DFT results

* HfO2 (polar orthorhombic, No. 29) doped with Sr and W on 6.25% and 6.25% of the cation sites respectively, unstressed, disorder represented by a single Hf28Sr2W2O64 quasirandom cell: r2SCAN+rVV10 ECN of Sr 6.8, average bond length of Sr 2.383 Å, ECN of Hf 6.6, average bond length of Hf 2.129 Å, ECN of W 6.2, average bond length of W 1.967 Å
* Si(111)-(2×2) with adatoms and rest atoms and 7.8 HBr nm⁻² adsorbed on the initially clean surface, 1.53 nm^2 surface supercell: RPBE//r2SCAN+rVV10 (remark: a rebuilt layer, which a real surface needn't reach; r2SCAN+rVV10 missed its lab check on level shifts) shift of the vacuum level from the unmodified surface, relative to the potential deep in the slab 0.53 eV
* α-AlF3 (01-12) surface with one additional AlF3 unit on it, ligand transfer F* + SiI(CH3)3 → I* + SiF(CH3)3, which hands I to the added Al atom (originally bonded to 5 F), 1.92 nm^2 surface supercell: HSE06-D3(BJ)//r2SCAN+rVV10 (remark: r2SCAN+rVV10 missed its lab check on barriers; a higher saddle may lie on the way; a lower path may exist; the barrier may be largely the molecule's release from another site; the product has a lower form) max_(i<j) (Ej − Ei) along the reaction path, including desorption 1.86 eV
* clean aluminum (111) surface, ordered monolayer of the thiol C6H6S (R-SH → RS* + ½ H2, R = phenyl), 1-molecule cell, 3.63 molecules/nm²: rev-vdW-DF2 (remark: not checked against measurements) bare-surface work function Φ0 4.25 eV
* the aqueous cleavage of the Si-H bond of Si-H on the dimer of a nine-atom cage cut from Si(100) and capped with H (a cluster model of silicon) by OH⁻ with N(CH3)4⁺, 3 further explicit waters, etchant at 1 mol/L, its parts already together, an alternative to the lowest path found, associative path: r2SCAN-D4/SMD//B3LYP-D4 (remark: this method missed its lab check) free energy of activation ΔG_act (25 °C, max. rise from reactants or any prior minimum) 60.8 kJ/mol
* Ti2CN (I41/amd), Ir diffusion via vacancies, ordered compound, not a random alloy, X_Ti–V_Ti pair (X = migrating atom): optB86b-vdW on r2SCAN geometries (remark: the same calculation in r2SCAN missed its lab check) activation energy of diffusion at a fixed vacancy concentration 3.79 eV
* β-Si3N4, interstitial Fe atom, 1×10^20 uncharged defects per cm³, each with 2 unpaired electrons, mean over directions: HSE06 (partly with r2SCAN force constants) + T-matrix and Boltzmann transport (remark: the same calculation in r2SCAN missed its lab check; leaves out scattering by the defect's spin or reorientation; may not be converged in the phonon mesh; this method makes the pure crystal's conductivity far too high) lattice thermal conductivity κL at 300 K with the defect modeled as a massless force-constant perturbation 138 W/(m·K)
* amorphous Ga2O3, O atom (bonded to 3 Ga; 3.19 Å from the defect) at an O vacancy holding one H (charge +1; as H on metal; the missing O was bonded to 3 Ga; nearest metals Ga at 1.7 Å, Ga at 1.9 Å, Ga at 2.3 Å, Ga at 3.0 Å and Ga at 3.7 Å): r2SCAN (remark: such values missed their lab check; a learned potential made the glass) ¹⁷O C_Q 4.93 MHz, asymmetry parameter η of the electric field gradient tensor 0.54
* fluorinated monoclinic ZrO2(-111), with 18.0 F per nm², reaction ZrH3* + F* → Zr vacancy + ZrH3F(g) at a top Zr atom (originally bonded to 6 F; already out on the surface, 6.4 Å from its lattice site), in a rebuilt form of the surface, 1.33 nm² cell: r2SCAN+rVV10 (remark: not checked against measurements; includes a rearrangement of the surface; the surface has many rebuilt forms, and lower ones may exist; the surface is metastable, as it has a lower form) energy required for desorption of the etch product 3.87 eV
* alpha-quartz SiO2 (P3221), Al on Si's site next to S on O's site, charge 0, spin 1/2, about C1 symmetry, nucleus: Al with 3 O at 1.69 to 1.71 Å and 1 S at 2.33 Å, part of the defect, 2.33 Å from the atom with the most spin: r2SCAN on HSE06 geometries (remark: the isotropic part lacks core polarization) a_iso(²⁷Al) -15.2 MHz, ²⁷Al dipolar hyperfine coupling b (A∥ = a_iso + 2b) -0.21 MHz
* reaction Rh(EtCp)(chd)* → Rh(EtCp)* + chd* on Rh(211) precovered with 7.9 NH per nm², 1.78 nm² cell, chd: 1,3-cyclohexadiene: optB88-vdW//rev-vdW-DF2 (remark: the same calculation in rev-vdW-DF2 missed its lab check on clean surfaces' barriers; it binds differently on the clean surface) change in transition-state energy from the clean surface, with both energies relative to the gas 3.27 eV
* aqueous Si–N cleavage in a silicon nitride cluster model (ring SiF2NH(SiH2NH), site SiF2-NH, etching species HF2⁻), 3 extra explicit H2O, [etchant] = 1 M, associative pathway: r2SCAN-D4/SMD//B3LYP-D4 (remark: this method missed its lab check) complexation free energy at 25 °C (reactant complex minus separated reactants) 22.9 kJ/mol, Gibbs free energy of the first intermediate (adduct) relative to the separated reactants at 25 °C -21.6 kJ/mol, free energy of the second transition state (2 hydrogen transfers) with respect to the isolated reactants at 25 °C -24.0 kJ/mol, ΔG(IM2) relative to isolated reactants (adduct, T = 25 °C) -73.4 kJ/mol, Gibbs energy ΔG at 25 °C of the third intermediate (an adduct) referenced to infinitely separated reactants -74.9 kJ/mol, relative Gibbs energy of TS3 (Si-N scission, 25 °C, separated reactants = 0) -72.1 kJ/mol